compound  symmetry  method  result
tetragonal Sc4Fe2O  I4/mmm, #139  PBEsol  electronic density of states near the Fermi level (within about 0.2 eV) 1.129 states/eV per atom; degree of spin polarisation around EF -49.02 %; largest atomic spin magnetic moment 1.438 μB
rock-salt SnP  -  PBEsol+SOC  electronic density of states near the Fermi level (within about 0.2 eV) 0.321 states/eV per atom